Calculated properties

lead titanium fluoride (Pb₂TiF₈) in C2/m, No. 12, cell parameters taken from Sn₂TiF₈
functional: rVV10
remark: without LO-TO splitting
top zone-centre optical mode: 596 cm-1